Computed values

Calculations on a hafnium–oxygen divacancy in monoclinic hafnium(IV) oxide [P2₁/c] (3-coordinate O site, mean O–Hf bond length 2.08 Å, spin-only moments 1 μB (charge -1) and 0 μB (charge -2)) with r²SCAN + one-dimensional multiphonon theory with HSE06 coupling (remark: one charge is never the lowest (negative U); the host also self-traps holes; from an extrapolated curve; near or past the s-wave limit, so it only shows fast capture; such values missed their lab check badly, and real capture can be far faster) yield a hole trapping cross-section at 300 K, direct multiphonon mechanism, trap charge -2 before capture of 1.3e-13 cm².
Calculations on a C-on-O substitution in ordered Hf₀.₅Zr₀.₅O₂ [Pc] (O position, neighbour shell 2 Hf + 2 Zr averaging 2.19 Å, spin moment 0 μB at q = +2, 1 μB at q = +1, metastable at q = +2) with HSE06 + one-dimensional multiphonon theory (remark: one charge is never the lowest (negative U); other routes probably dominate; depends on where the coupling is taken; such values missed their lab check badly, and real capture can be far faster) yield a direct NMP electron capture cross section, 300 K, charge state +2 of 1e-18 cm², a direct NMP electron capture cross section, 150 K, charge state +2 of 1.8e-19 cm², a direct NMP electron capture cross section, 450 K, charge state +2 of 5.8e-18 cm², an electron capture coefficient C_n at 300 K by direct multiphonon capture, initial charge state +2 of 9e-12 cm³/s and an activation energy of the electron capture cross-section near 300 K, charge state +2 of 0.10 eV.
Calculations on a Sc vacancy defect in cubic scandium sesquioxide (6-coordinate Sc site, mean Sc–O bond length 2.12 Å, spin-only moments 0 μB (charge +1) and 1 μB (charge 0)) with DD-r²SCAN + one-dimensional multiphonon theory with HSE06 coupling (remark: the spin is unsure; may be a broken-symmetry spin state; the carrier changes its orbital on the way; from an extrapolated curve; near or past the s-wave limit, so it only shows fast capture; such values missed their lab check badly, and real capture can be far faster) yield a hole trapping cross-section at 300 K, direct multiphonon mechanism, trap charge 0 before capture of 8.3e-15 cm².
With r²SCAN + one-dimensional multiphonon theory with HSE06 coupling, we obtain for La on Ca's site in CaF2 [Fm-3m] (net spin 1 μB at charge 0 and 0 μB at charge -1, in a metastable form at charge 0) (remark: such values missed their lab check badly, and real capture can be far faster) a direct NMP electron capture cross section, 300 K, charge state 0 of 1.7e-14 cm².